Computed values

At the r2SCAN ΔSCF on r2SCAN+rVV10 geometries level, a surface Ti atom (bonded to 2 H and 8 Si, and to C of the adsorbate; level with the adsorbate-free surface's top heavy atom) beside reacted Sn(NMe2)4 (split into C2H6NSn (on Si and Ti), 2 × C2H6N (on Ti) and C2H6N (on Si)) on bare, unpassivated (001) surface of the C54 polymorph of TiSi2 (adsorbed at a surface density of 0.64 × 10¹⁴ per cm²) (remark: its lab check passed, but had no case like this; the thin slab distorts; the surface is metastable, as it has a lower form; other products may be lower) shows a binding energy offset of the titanium 2p3/2 photoemission peak from the substrate's own peak of 0.50 eV, an initial-state Ti 2p3/2 chemical shift referenced to the substrate signal of 0.86 eV and a core-hole screening contribution to the Ti 2p3/2 BE shift relative to the substrate signal of -0.36 eV.
At the RPBE ΔSCF on r2SCAN+rVV10 geometries level, a surface Ti atom (bonded to 5 N, and to O of the adsorbate; 0.1 Å below the adsorbate-free surface's top heavy atom) beside intact adsorbed MeOH on clean TiN(100) (adsorbed at a surface density of 0.86 × 10¹⁴ per cm²) (remark: its lab check passed, but had no case like this) shows a binding energy offset of the titanium 2p3/2 photoemission peak from the substrate's own peak of 0.12 eV.